Simulation summary

Q: What does DFT-HSE06 give for tetragonal AuGaTe2 (I-42d, #122) (remark: without spin-orbit coupling)?
A: The theoretical band gap is 0.2 eV.

Q: What does DFT-r2SCAN give for tetragonal Na7Ca2Pd(1 0 5) surface (P4/mmm, #123)?
A: The vacuum work function is 2.9 eV.